DFT results

compound; system; theory; remark; distance of closest approach at 1 eV [angstrom]; distance of closest approach at 3 eV [angstrom]; distance of closest approach at 10 eV [angstrom]; distance of closest approach at 30 eV [angstrom]; distance of closest approach at 100 eV [angstrom]; distance of closest approach at 300 eV [angstrom]
an isolated pair of neutral Be and In atoms; lowest electronic state found, head-on collision, by centre-of-mass energy; scalar-relativistic r²SCAN; not checked against measurements; 1.848; 1.648; 1.361; 1.074; 0.796; 0.576